Simulation summary

Cs2 Na1 (space group P42/mnm, #136) was studied in DFT (r2SCAN), where its net moment equals 0.01 μB per atom.

Within DFT (r2SCAN), Sb1 Te2 Ti2 (space group P63/mmc, #194) is found to have a shear modulus of 18 GPa and a Young's modulus of 46 GPa.

Within hybrid DFT (HSE06), As3 Cu1 Ga4 S2 (space group I-4m2, #119) is found to have a calculated least direct gap of 1.17 eV and a calculated band gap with spin-orbit coupling of 1.12 eV.

Within r2SCAN+rVV10, cubic BaCl2 (space group Fm-3m, #225) is found to have a net moment of 0.00 μB per atom.

Hg(HF2)F·H2O (space group P21/m, #11) was studied in r2SCAN+rVV10, where its shear modulus equals 12 GPa and its Young's modulus equals 33 GPa.

The (012) surface of TaWMoAl (space group Pmmm) was studied in DFT (r2SCAN), where its work function equals 4.48 eV.

Within r2SCAN+rVV10, the (010) surface of Cu2MgSiTe4 (space group Pmn21) is found to have a surface energy of 0.31 J/m².

Br2 Ca1 F2 Rb2 (space group I4/mmm, #139) was studied in r2SCAN+rVV10, where its calculated band gap equals 5.53 eV.

Al1 Co1 Ga4 Ti1 (space group P4/mmm, #123) was studied in DFT (r2SCAN), where its volume equals 14.9 Å³ per atom.

Within DFT-PBEsol, Ge18 Hf17 (space group P21, #4) is found to have an energy of formation of -0.67 eV per atom.

Ga1 Re1 W2 (space group P4/nmm, #129) was studied in DFT (r2SCAN), where its energy of formation equals -0.06 eV per atom.

S2 Te1 Zn3 (space group I-4m2, #119) was studied in hybrid DFT (HSE06), where its energy of formation equals -0.80 eV per atom.

Within DFT (r2SCAN), ThCo3 (space group P63/mmc) is found to have a density of 11.07 g/cm³, an energy above competing phases of 245 meV/atom, a cohesive energy of 4.88 eV/atom and a states at Fermi level of 0.95 per eV per atom.

Within DFT (r2SCAN), As2 Cs1 S3 (space group Pmmn, #59) is found to have a calculated band gap of 2.13 eV.

Ag1 Ga7 Gd8 O24 (space group P21/m, #11) was studied in DFT (r2SCAN), where its calculated band gap equals 0.25 eV.

Within hybrid DFT (HSE06), Ca6 Hf1 O8 (space group Cmmm, #65) is found to have a volume of 14.3 Å³ per atom.

Within DFT (r2SCAN), B6 Cd4 O13 (space group I-43m, #217) is found to have a volume of 10.3 Å³ per atom.

Within DFT (r2SCAN), Sr3Pr4O9 (space group P-3m1) is found to have an energy above competing phases of 20 meV/atom.

Within DFT (r2SCAN), LiCoGe2 (space group Fm-3m) is found to have a bulk modulus of 114 GPa.

Fe2 Ir1 Ru1 (space group Fm-3m, #225) was studied in DFT (r2SCAN), where its density equals 12.75 g/cm³, its cohesive energy equals 5.77 eV/atom and its states at Fermi level equals 0.476 per eV per atom.

ordered Rb0.5Na0.5LuO2 (space group P63/mmc, #194) was studied in DFT (r2SCAN), where its net moment equals 0.00 μB per atom.

Within DFT (r2SCAN), Cu1 Sb1 Se1 (space group Pnma, #62) is found to have a shear modulus of 25 GPa and a Young's modulus of 65 GPa.

Within the study of a defect (r2SCAN, against HSE06's band edges), interstitial F in BeGaAlO4 (space group Imma) is found to have a defect's formation energy in mid-gap, under the growth that favours it of 3.62 eV and a mid-gap cost of interstitial F from its element of 0.69 eV.

ordered Rb0.0625K0.1875Li0.75NbO2 (space group P-3m1, #164) was studied in DFT (r2SCAN), where its bulk modulus equals 162 GPa.

F13 H15 O19 Zn16 (space group P1, #1) was studied in DFT (r2SCAN), where its volume equals 9.0 Å³ per atom.

Within revTPSS, Na2 O4 Te1 (space group Pbcn, #60) is found to have a calculated least direct gap of 2.25 eV.

Within r2SCAN+rVV10, the H_i defect in As3 Li1 Si2 (space group Cc, #9) is found to have a binding energy of one added H atom of -0.88 eV, a volume that one added H atom takes up of 7.9 Å³ and a change of the cell's net moment with one H atom added of 0.00 μB.

Within r2SCAN0, Ba35 Mn1 O36 (space group P3m1, #156) (remark: the magnetic order is undecided) is found to have a largest atomic moment of 4.00 μB and a magnetisation of 0.04 T.

Within r2SCAN+rVV10, Bi2SbSe4 (space group C2/m) (remark: with most of the surface rearranged) is found to have an elongation of the equilibrium shape of 1.15, a flatness of the equilibrium shape of 1.31, a share of the equilibrium shape on its main form of face of 39 %, a mean surface energy of the equilibrium shape of 0.20 J/m², a formation energy of a 5 nm particle of -0.200 eV per atom and a sphericity of the equilibrium shape of 0.85.

Within DFT-PBEsol, C9 Cs1 Sc18 (space group P-31m, #162) is found to have a volume of 21.7 Å³ per atom.

Within DFT (r2SCAN), O7 Re2 (space group R-3, #148) is found to have a density of 5.66 g/cm³, an energy above competing phases of 38 meV/atom and a cohesive energy of 5.49 eV/atom. Experiment gives O7 Re2 (P212121) a density of 6.14 g/cm³. Experiment gives O7 Re2 (rhombic, P212121) a cohesive energy of 5.2299 eV per atom (0 K).

Within r2SCAN+rVV10, against HSE06's band edges, the H_i defect in Br3 Lu1 Sb1 (space group P-3, #147) is found to have a defect's donor level, below the conduction-band bottom of 1.36 eV, a defect's acceptor level, above the valence-band top of 0.23 eV, a defect's deepest level, from the nearer band edge of 0.23 eV and a formation energy of interstitial H⁺ at the valence-band top of 1.38 eV.